formula, space group, case, theory, ΔE_sub [eV]
Ge1 N2 Zr3, P63/mmc, "Mo_Zr center (3-fold site), 1/18 substitution", r2SCAN, 2.14
delafossite PdCoO2, R-3m, "Nb_Pd center, 1/7 substitution", r2SCAN, -1.74
θ-Al2O3, C2/m, "Nb substituting for Al (6-fold site), 1 in 12", HSE06, 3.52
O8 P1 V1 Y2, I-4m2, "S_O center (next to 1 P), 1/24 substitution", PBEsol, 4.19